crystal & case & theory & remark & energy of mixing from TiSSe and GeSSe as such sheets [meV/atom] \\
\hline
TiGeS2Se2 & two-dimensional crystal & GGA-PBEsol & doubtful: the cell and its end members may not have kept one structure & 26.53 \\